First-principles data

r2SCAN meta-GGA predicts that an O atom (bonded to 2 In, 1 Ga and 1 Zn; 3.61 Å from the defect) at interstitial H (charge -1; as a hydroxyl; nearest metals Ga at 2.4 Å, In at 2.5 Å, Zn at 2.6 Å, In at 2.7 Å and Zn at 2.7 Å) in non-crystalline InGaZnO4 formed by cooling at 270 kelvin per picosecond (remark: such values missed their lab check; a learned potential made the glass; it may ionize in a larger cell; metals trap two of the electrons, and in HSE06 such forms are almost never as stable as charge +1; includes a lasting rearrangement of the glass) has a quadrupole coupling C_Q of ¹⁷O of -1.32 MHz and a field-gradient asymmetry η of 0.69.